First-principles data

Formula	Case	Theory	Remark	ε_vert(+1 → 0) − E_VBM of 4H-SiC [eV]	E_rel (q: +1 → 0, after the vertical transition) [eV]	ε_vert(0 → +1) − E_VBM of 4H-SiC [eV]	E_rel (q: 0 → +1, after the vertical transition) [eV]	Mass-weighted atomic displacement on charge capture or emission, ΔQ (+1/0) [amu^½ Å]
H at an interstitial site near the interface between (11-20)-oriented 4H-SiC and its SiO2 overlayer	1.5 Å into 4H-SiC from interface 1, bonded to 1 C + 1 Si at charge +1 and to 2 Si at charge -1	HSE06	one site in one model; a metastable level; this method missed its lab check; includes rebonding	3.13	1.01	0.94	1.18	2.7